Calculated properties

* PuPt2Si2 [P4/nmm], +1% biaxial strain in the (001) plane: PBEsol (remark: not the ground state) net magnetic moment μ 1.1 μ_B/atom
* trigonal FeMn₂Pt₉ [P-3m1]: r2SCAN+rVV10 net magnetic moment μ 1.2 μ_B/atom
* rhombohedral Fe₁₇Sc₂ [R-3m]: PBEsol net magnetic moment μ 1.6 μ_B/atom
* tetragonal C₂Cr₂Hf₃N₃ [I4mm]: revTPSS net magnetic moment μ 0.5 μ_B/atom
* CoPd4In3 [P2/m], +1.6% biaxial strain in the (001) plane: HSE06 net magnetic moment μ 0.0 μ_B/atom
* trigonal Al₂Co₃Cu [P3m1], at 6 GPa: optB86b-vdW net magnetic moment μ 0.3 μ_B/atom
* monoclinic Fe₂PdTe₄ [C2/m], parallel magnetic moments: AM05 net magnetic moment μ 0.3 μ_B/atom
* cubic GaNiPtRu [F-43m], using the RuNiPtAl cell parameters: PBEsol net magnetic moment μ 0.0 μ_B/atom
* orthorhombic CdCoF₅ [Immm], alternating spin-up and spin-down (001) planes: PBEsol net magnetic moment μ 0.0 μ_B/atom
* rhombohedral Mn₂S₃ [R-3c]: optB86b-vdW net magnetic moment μ 0.0 μ_B/atom
* Cu2MoCl6 [R-3], +0.75% biaxial strain in the (0001) plane: LDA net magnetic moment μ 0.2 μ_B/atom
* O [P42/mnm], at 4 GPa: TPSS net magnetic moment μ 1.0 μ_B/atom